The 119Sn Mössbauer spectrum of Sr5Zn2Sn5 (C2/m) was studied in r²SCAN, where its mean isomer shift against CaSnO3 or SnO2 equals 2.13 mm/s.